| crystal | system | functional | remark | d_min(Si_ads-Cu_surf) [Å] |
|---|---|---|---|---|
| SiCl2 adsorbed on bare Cu(111) | coverage 1.14 per nm², intact | rev-vdW-DF2 | at best metastable, as a reacted form is lower in r2SCAN+rVV10 | 2.29 |